Formula, Symmetry, System, Functional, Mean distance from S to 4 Ga neighbours (for the defect's S) [Å]
wurtzite GaN, P63mc, "S on N's site, charge +1, C3v symmetry", PBEsol at r2SCAN's lattice, 2.251